{"formula": "CHCHCHC adsorbed on RuAl(110) exposing both Al and Ru atoms", "xc": "rev-vdW-DF2", "adsorbate net charge from Bader charge analysis [e]": -1.30, "work function change upon adsorption at one adsorbate per 1.01 nm² [eV]": -0.33, "ω_max of the adsorbate (harmonic) [cm-1]": 3048}